Compound & Symmetry & Functional & Result \\
\hline
WRh4Pt4 & I4/mmm & r2SCAN & elastic constant C$_{11}$ 485 GPa; elastic constant C$_{12}$ 157 GPa; elastic constant C$_{13}$ 224 GPa; elastic constant C$_{33}$ 419 GPa; elastic constant C$_{44}$ 168 GPa; elastic constant C$_{66}$ 109 GPa \\
monoclinic VMnNi$_4$ & C2/m & r2SCAN & elastic constant C$_{46}$ -46.4 GPa \\
orthorhombic NbCoAs & Pnma & r2SCAN & elastic constant C$_{11}$ 329 GPa; elastic constant C$_{12}$ 171 GPa; elastic constant C$_{13}$ 131 GPa; elastic constant C$_{22}$ 315 GPa; elastic constant C$_{23}$ 172 GPa; elastic constant C$_{33}$ 330 GPa \\
tetragonal Ba$_2$PdPt$_3$Ge$_4$ & P$\bar{4}$m2 & r2SCAN & elastic constant C$_{11}$ 158 GPa; elastic constant C$_{12}$ 55.8 GPa; elastic constant C$_{13}$ 74.0 GPa; elastic constant C$_{33}$ 113 GPa; elastic constant C$_{44}$ 41.3 GPa; elastic constant C$_{66}$ 17.2 GPa \\
orthorhombic potassium oxopentachloromolybdate(V) & Pnma & r2SCAN+U+rVV10 & elastic constant C$_{44}$ 13.5 GPa; elastic constant C$_{55}$ 7.5 GPa; elastic constant C$_{66}$ 12.7 GPa \\
hexagonal Hf$_6$CoSb$_2$ & P$\bar{6}$2m & r2SCAN & elastic constant C$_{11}$ 235 GPa; elastic constant C$_{12}$ 96.2 GPa; elastic constant C$_{13}$ 83.8 GPa; elastic constant C$_{33}$ 209 GPa; elastic constant C$_{44}$ 94.8 GPa \\
C7H11NO8Sr & P-1 & r2SCAN+rVV10 & elastic constant C$_{11}$ 61.8 GPa; elastic constant C$_{12}$ 23.5 GPa; elastic constant C$_{13}$ 35.5 GPa; elastic constant C$_{22}$ 34.0 GPa; elastic constant C$_{23}$ 20.5 GPa; elastic constant C$_{33}$ 81.8 GPa \\
monoclinic La$_2$Y$_3$Ru$_2$ & C2/m & r2SCAN & elastic constant C$_{46}$ 0.4 GPa \\
Cu2PtO5 & C2/c & r2SCAN & elastic constant C$_{46}$ 1.3 GPa \\
rhombohedral NaBi$_2$FeO$_6$ & R3 & r2SCAN+U & elastic constant C$_{11}$ 204 GPa; elastic constant C$_{12}$ 103 GPa; elastic constant C$_{13}$ 68.9 GPa; elastic constant C$_{33}$ 130 GPa; elastic constant C$_{44}$ 51.5 GPa; elastic constant C$_{14}$ -3.3 GPa \\
orthorhombic HfCrB$_4$ & Cmmm & r2SCAN & elastic constant C$_{44}$ 224 GPa; elastic constant C$_{55}$ 220 GPa; elastic constant C$_{66}$ 225 GPa \\
orthorhombic KLaSi(CN$_2$)$_4$ & P2$_1$2$_1$2 & r2SCAN & elastic constant C$_{44}$ 17.3 GPa; elastic constant C$_{55}$ 11.3 GPa; elastic constant C$_{66}$ 34.2 GPa \\